DFT results

Ti$_{3}$V$_{3}$Pt$_{2}$ [R32]
functional: r2SCAN
density of states at the Fermi energy including spin-orbit interaction: 0.69 per eV per atom
cohesive energy E$_{c}$ including the spin-orbit interaction: 5.38 eV atom⁻¹

Ru$_{5}$Si$_{3}$ [Cm]
functional: r2SCAN
mean atoms-in-molecules (AIM) charge on Ru: -0.45 e
mean atoms-in-molecules (AIM) charge on Si: 0.74 e

CH$_{3}$KO$_{4}$S [P2$_{1}$/c]
functional: r2SCAN+rVV10
energy above the hull (EAH): 143 meV/atom
E$_{coh}$ per atom: 4.19 eV atom⁻¹
ρ: 2.21 g/cm³

Pb$_{2}$SBr$_{2}$ [Cmcm]
functional: r2SCAN+rVV10 shifted to the HSE06 gap
index of refraction for a-polarized light (589 nm): 2.74
refractive index for 589 nm light polarised parallel to the b-axis: 2.71
refractive index n$_{c}$ at 589 nm: 2.70